crystal & symmetry & theory & result \\
\hline
monoclinic MnO$_{6}$Si$_{2}$Zn & C2/c & r2SCAN+U & √⟨u_a²⟩ of Zn at 298 K 0.093 Å; rms displacement of Zn along the b axis at 298 K 0.090 Å; rms vibrational amplitude of zinc in the c direction at 298 K 0.077 Å; √⟨u_a²⟩ of Mn at 298 K 0.094 Å; rms displacement of Mn along the b axis at 298 K 0.088 Å; rms vibrational amplitude of manganese in the c direction at 298 K 0.071 Å \\
Sc3RhO6 & R-3 & r²SCAN & rms vibrational amplitude of scandium in the c direction at 298 K 0.065 Å; Sc RMS displacement ⊥ c at 298 K 0.063 Å; rms vibrational amplitude of rhodium in the c direction at 298 K 0.055 Å; Rh RMS displacement ⊥ c at 298 K 0.053 Å; rms vibrational amplitude of oxygen in the c direction at 298 K 0.075 Å; O RMS displacement ⊥ c at 298 K 0.071 Å \\
ZnMnSn2O6 & R3 & r2SCAN+U & rms vibrational amplitude of oxygen in the c direction at 298 K 0.085 Å; O RMS displacement ⊥ c at 298 K 0.075 Å \\
trigonal AsCaO$_{6}$Pd & P312 & r²SCAN & rms vibrational amplitude of oxygen in the c direction at 298 K 0.090 Å; O RMS displacement ⊥ c at 298 K 0.082 Å \\
Zr3Pd4Bi2Sb2 & I-42m & r²SCAN & rms vibrational amplitude of antimony in the c direction at 298 K 0.072 Å; Sb RMS displacement ⊥ c at 298 K 0.084 Å \\
orthorhombic Ba$_{2}$BiO$_{6}$V & Cmc2$_{1}$ & r²SCAN & √⟨u_a²⟩ of V at 298 K 0.104 Å; rms displacement of V along the b axis at 298 K 0.114 Å; rms vibrational amplitude of vanadium in the c direction at 298 K 0.099 Å; √⟨u_a²⟩ of O at 298 K 0.141 Å; rms displacement of O along the b axis at 298 K 0.149 Å; rms vibrational amplitude of oxygen in the c direction at 298 K 0.129 Å \\
triclinic LaNiO$_{4}$ & P$\bar{1}$ & r2SCAN+U & √⟨u_a²⟩ of O at 298 K 0.096 Å; rms displacement of O along the b axis at 298 K 0.104 Å; rms vibrational amplitude of oxygen in the c direction at 298 K 0.091 Å \\
rhombohedral AgPS$_{2}$ & R$\bar{3}$ & r²SCAN & rms vibrational amplitude of silver in the c direction at 298 K 0.169 Å; Ag RMS displacement ⊥ c at 298 K 0.160 Å; rms vibrational amplitude of phosphorus in the c direction at 298 K 0.127 Å; P RMS displacement ⊥ c at 298 K 0.116 Å; rms vibrational amplitude of sulfur in the c direction at 298 K 0.144 Å; S RMS displacement ⊥ c at 298 K 0.114 Å \\
monoclinic sodium orthoniobate (Na$_{3}$NbO$_{4}$) & C2/m & r²SCAN & √⟨u_a²⟩ of O at 298 K 0.084 Å; rms displacement of O along the b axis at 298 K 0.082 Å; rms vibrational amplitude of oxygen in the c direction at 298 K 0.084 Å \\
monoclinic ClN$_{3}$Pb & P2$_{1}$/m & r²SCAN & √⟨u_a²⟩ of Cl at 298 K 0.135 Å; rms displacement of Cl along the b axis at 298 K 0.127 Å; rms vibrational amplitude of chlorine in the c direction at 298 K 0.128 Å \\
tetragonal FMnSbSr & P4/nmm & r²SCAN & rms vibrational amplitude of strontium in the c direction at 298 K 0.110 Å; Sr RMS displacement ⊥ c at 298 K 0.096 Å; rms vibrational amplitude of manganese in the c direction at 298 K 0.111 Å; Mn RMS displacement ⊥ c at 298 K 0.099 Å; rms vibrational amplitude of antimony in the c direction at 298 K 0.097 Å; Sb RMS displacement ⊥ c at 298 K 0.095 Å \\
tetragonal As$_{4}$Be$_{2}$SiSn & I$\bar{4}$ & r²SCAN & rms vibrational amplitude of beryllium in the c direction at 298 K 0.095 Å; Be RMS displacement ⊥ c at 298 K 0.095 Å; rms vibrational amplitude of tin in the c direction at 298 K 0.085 Å; Sn RMS displacement ⊥ c at 298 K 0.083 Å; rms vibrational amplitude of silicon in the c direction at 298 K 0.081 Å; Si RMS displacement ⊥ c at 298 K 0.081 Å \\